First-principles data

ZnCs2Cl4F (space group P4/mmm, No. 123)
functional: SevenNet-l3i5 (machine-learned potential)
E_f: -1.60 eV per atom

CsGeSb (space group P3m1, No. 156)
functional: RPA@r2SCAN
E_f: -0.30 eV per atom

SnGe3SSe3 (space group R3m)
functional: MS0
E_f: -0.18 eV per atom

PdCa2 (space group I4/mmm, No. 139)
functional: HSE06
remark: doubtful: it includes the strain energy of another functional's geometry
E_f: -0.53 eV per atom

Pb2Ge3C (space group Imm2, No. 44)
functional: MS-PBEl
E_f: 0.50 eV per atom

Cu5Ta (space group P-62m, No. 189)
functional: r2SCAN+SOC
E_f: 0.09 eV per atom

Al2SSe2 (space group Imm2, No. 44)
functional: LDA
E_f: -0.93 eV per atom

CuLa2CaSr (space group P4/mmm, No. 123)
functional: MACE-MPA-0 (machine-learned potential)
E_f: 0.06 eV per atom

GaB4P5 (space group R3m, No. 160)
functional: r²SCAN
E_f: -0.32 eV per atom

ScLaSe2O2 (space group Aea2, No. 41)
functional: LDA
E_f: -2.59 eV per atom

TiTaGaAl (space group Pmmm)
functional: HSE06
E_f: -0.39 eV per atom

NbZr3N2 (space group Amm2, No. 38)
functional: PBEsol
E_f: -1.28 eV per atom

NiNb (space group P4/nmm, No. 129)
functional: HSE06
E_f: -0.14 eV per atom
experimental value: NiNb (phase not stated): formation enthalpy -45.2 kJ/mol

CrCo2In (space group Fm-3m)
functional: PBEsol
E_f: 0.20 eV per atom

InTlNa2I4 (space group P2/m, No. 10)
functional: PBEsol
E_f: -1.02 eV per atom

Fr2Ga2P2O (space group C2/m)
functional: r2SCAN+D3(BJ)
E_f: -0.94 eV per atom